Simulation summary

According to PET-OMAD, anharmonic (SCPH) (on a structure that the potential relaxed and DFT didn't), KMgI3 (P63/mmc, No. 194) (temperature: 300) has a minimum static SCPH frequency in the supercell at 300 K with a machine-learning interatomic potential of -14 1/cm, a SCPH static frequency of the lowest cell-doubling phonon at 300 K with an MLIP of -7 1/cm and a lattice anharmonicity σ from SCPH calculations at 300 K with a machine-learned force field of 0.54.
At the PET-MAD, anharmonic (SCPH), on a structure that the potential relaxed and DFT didn't level, RbMgSb (P4/nmm, No. 129) (temperature: 300) shows a minimum static SCPH frequency in the supercell at 300 K with a machine-learning interatomic potential of 24 1/cm, a SCPH static frequency of the lowest cell-doubling phonon at 300 K with an MLIP of 24 1/cm, a lattice anharmonicity σ from SCPH calculations at 300 K with a machine-learned force field of 0.23, a vibrational free energy F_vib at T = 300 K (SCPH, ML potential) of -50.6 meV/atom and a minimum T with no imaginary phonon modes (SCPH + MLIP) of 0.0 K.